First-principles data

rev-vdW-DF2//r²SCAN+rVV10 gives the etch step Cl2(g) → Cl (on a further Si) + Cl (on a further Si), with the surface's Si-Si and Si-Si parted (the first reaction of Cl2 near the Ge-Si back bond of (*Si)GeCl3) on (111) surface of silicon with one H atop every top-layer Si atom (in-plane supercell area: 1.15 nm2) (remark: r2SCAN+rVV10 missed its lab check on barriers; another bond may react more easily) an intrinsic barrier from the adsorbed state of 0.54 eV, a ΔETS (relative to the separated reactants) of 0.27 eV, an Ea,rev of 1.06 eV and a highest overall barrier between any state and a later state on the energy profile of 0.54 eV.
HSE06-D3(BJ)//r²SCAN+rVV10 predicts that the reaction O-InMe2* + NH2 → O-InMe(CH2)* + NH3 (hydrogen abstraction by a radical; following O-H* + InMe3 → O-InMe2* + CH4; the grafted In is bonded to one O and one OH of the surface) on α-cristobalite SiO2(101) with 4.9 single silanols per nm² (1.63 nm² cell) (remark: not checked against measurements; depends by tenths of an eV on whether the radical is hydrogen-bonded; depends on whether the radical takes a hydrogen bond) has a barrier height ΔE‡ referenced to the adsorbed reactant state of 0.43 eV, a ΔETS (vs. separated reactants) of 0.21 eV, an Ea,rev (from adsorbed products) of 0.68 eV and an overall barrier height including desorption, max(Ej − Ei) over all states i and later states j of 0.43 eV.